DFT results

RPBE on rescaled rev-vdW-DF2 geometries run on layer of H atoms adsorbed on the (010) surface of ScSi terminated by Sc, axes c < a < b, 10.3 H atoms/nm² (remark: the same calculation in rev-vdW-DF2 missed its lab check on pure metals) finished: Ē_ads per H atom (½ H2(g) reference, negative = exothermic) = 0.01 eV